DFT results

clean Si(001)-(2×1) under −1.5% biaxial strain, reaction Si2H6(g) → SiH3* + SiH3* (dissociative adsorption; the two halves go to facing atoms of two dimer rows) at whichever two nearby dimer atoms give the lowest path (bare Si and bare Si), 2.29 nm² cell by rev-vdW-DF2//r²SCAN+rVV10 (remark: not checked against measurements) → precursor-state adsorption energy before reaction (negative = bound) -0.60 eV, reaction energy at the most stable site found, from separated reactants to product -2.34 eV
SiO2(101) surface (α-cristobalite) bearing 4.9 OH/nm² as single silanols, reaction O-GaEt2* + NH3 → O-GaEt(NH2)* + C2H6 (co-reactant's ligand exchange; following O-H* + GaEt3 → O-GaEt2* + C2H6; the grafted Ga is bonded to one O and one OH of the surface), 1.63 nm² cell by ωB97M-V//r²SCAN+rVV10 with a CCSD(T) cluster correction (remark: not checked against measurements) → precursor-state adsorption energy before reaction (negative = bound) -0.99 eV, energy of the separated products relative to the separated reactants -0.32 eV, reaction energy to the adsorbed product state, referenced to the separated reactants, before desorption -0.64 eV, ΔE_des of the gaseous product 0.32 eV